Computed values

compound & space group & case & functional & remark & mean in-plane stress, positive in tension [GPa] \\
\hline
tetragonal hafnia & - & (001)-plane biaxial strain: -3%, cell clamped out of plane & DFT (PBEsol) & - & -22.25 \\
CuInGeSe4 & I-4 & +2% biaxial strain in the (001) plane, other dimensions held & DFT (PBEsol) & doubtful & 1.509 \\
tetragonal Sc$_4$InN$_5$ & I4/mmm, No. 139 & (001)-plane biaxial strain: +1.5%, cell clamped out of plane & DFT (PBE) & - & 6.287 \\
wurtzite magnesium telluride & - & (0001)-plane biaxial strain: +2.4%, cell clamped out of plane & DFT (LDA) & - & 1.915 \\
monoclinic Te$_{11}$Se & C2, No. 5 & (001) biaxial strain, ε = -1% & DFT (PBEsol) & - & -0.554 \\
rhombohedral Ge$_3$Si$_3$N$_8$ & R3, No. 146 & (10-10)-plane biaxial strain: -2.4%, cell clamped out of plane & DFT (PBEsol) & - & -14.54 \\
tetragonal BaCaTi$_2$O$_6$ & I-42m, No. 121 & (100) biaxial strain, ε = +2.4% & DFT (PBEsol) & - & 8.171 \\
monoclinic CuMn$_2$BiTe$_4$ & Cm, No. 8 & (010) biaxial strain, ε = +4.5% & MACE-MPA-0+D3(BJ) (machine-learned potential) & doubtful: it relaxed to a cell whose proportions differ from the given one's by over 8% & 0.311 \\
Cs2AgSbI6 & P4/mmm & +3.6% biaxial strain in the (100) plane, other dimensions held & WC & - & 1.259 \\
trigonal Au$_2$In$_6$Sn & P-3m1, No. 164 & (0001) biaxial strain, ε = +2.4% & DFT (PBEsol) & - & 2.203 \\
trigonal HfSiC$_2$ & P3m1, No. 156 & (0001)-plane biaxial strain: +3%, cell clamped out of plane & DFT (PBE) & - & 10.06 \\
monoclinic CdZnW$_2$O$_8$ & P2, No. 3 & (100) biaxial strain, ε = +3% & DFT (PBEsol) & - & 5.872 \\
calcite-type gallium borate & - & (0001) biaxial strain, ε = -3% & DFT (PBE) & - & -15.41 \\
hexagonal WMoTe$_4$ & P-6m2, No. 187 & (0001)-plane biaxial strain: +4.5%, cell clamped out of plane & rev-vdW-DF2 & - & 5.951 \\
pyrochlore cadmium pyrotantalate & - & (001) biaxial strain, ε = +1.5% & DFT (PBEsol) & - & 4.217 \\
trigonal Sn$_5$SiGe$_6$ & P3m1, No. 156 & (11-20) biaxial strain, ε = -1% & DFT (PBEsol) & - & -1.158 \\